Computed values

PBEsol gives HgAsP (11$\bar{2}$0) in R3m (5.2 Å film) an electron affinity of 3.97 eV.
r²SCAN gives MgAl$_{11}$N$_{8}$As$_{4}$ in P3m1 (middle pair) a density of states within about 0.4 eV of the Fermi level of 0.080 states/eV per atom and an interaction energy of the pair (negative for attraction) of 0.848 eV.
PBEsol gives Ni$_{8}$N in Fm$\bar{3}$m a density of states within about 0.2 eV of the Fermi level of 1.371 states/eV per atom, a spin polarisation near the Fermi level of -41.99 %, a shear modulus (Hill average) of 77.57 GPa, a Young's modulus (Hill average) of 209.2 GPa, an elastic constant C11 of 310.7 GPa and an elastic constant C12 of 190.4 GPa.
HSE06 gives a neutral interstitial Xe atom ($\mathrm{Xe_{i}}$) in Sr$_{2}$IrCu$_{3}$Ga$_{4}$ in P$\bar{4}$m2 (30-atom cell) a density of states within about 0.4 eV of the Fermi level of 0.338 states/eV per atom.
r²SCAN gives Pt$_{12}$PdIn$_{3}$ in P4/mmm a lattice constant a of 4.007 Å and a lattice constant c of 15.87 Å.
PBEsol predicts that a neutral Si vacancy in Zr5TaSi4 in P4/m (30-atom cell, from the pure elements) has a defect formation energy of 3.75 eV.
PET-OMAD-S (machine-learned potential) gives Hf$_{9}$Ti$_{3}$Ga$_{4}$N$_{2}$ in I4mm a shear modulus (Hill average) of 46.88 GPa, a Young's modulus (Hill average) of 125.0 GPa, a highest zone-centre vibration of the computed cell of 578.7 cm⁻¹, an energy of mixing from Ti6Ga2N and Hf6Ga2N in the P4/mmm structure of 1.675 meV/atom, a Poisson's ratio (Hill average) of 0.333 and a longitudinal speed of sound in a polycrystal of 4.083 km/s.
r²SCAN+rVV10 predicts that MgMnBi$_{2}$S$_{4}$Cl$_{2}$ in C2/m (remark: not the ground state) has a mean electron mass of 0.48 electron masses.